## CdIn11Al12N24 (space group Amm2)
hybrid DFT (HSE06) results
calculated largest E_g near the Fermi energy: 1.022 eV
calculated energy gap between occupied and unoccupied states: 0.465 eV
maximum local spin moment: 0.334 μB

## ZrV2Ga4 (space group I4/mmm)
r2SCAN-L results
density of states within about 0.4 eV of the Fermi energy: 0.488 states/eV per atom